First-principles data

formula	space group	case	method	remark	result	measured
CoNi2Si6	P-3m1	-	LDA	-	density of states within about 0.2 eV of the Fermi energy 0.181 states/eV per atom	-
CaAlSiN<sub>3</sub> (CASN)	P2<sub>1</sub>	-	HSEsol	-	calculated smallest direct gap 4.715 eV; hole effective mass m<sub>h</sub>* harmonically averaged over directions 1.668 m0; VRH shear modulus G 102.0 GPa; VRH Young's modulus 259.4 GPa; isotropic Poisson ratio (VRH) 0.271; v<sub>L</sub> (polycrystal) 9.919 km s⁻¹	CaAlSiN3 (orthorhombic, Cmc21): band gap = 4.91 eV
HgMnCl<sub>2</sub>	C2/m	+2.4% isotropic strain within the (010) plane	r2SCAN	-	magnetic moment per atom 0.0 μB/atom	-
RuSeF	P3m1	in the unit cell of RuSF	PBEsol	doubtful: the run may have ended in a false, metastable or unconverged electronic or spin state	magnetic moment per atom 0.0 μB/atom	-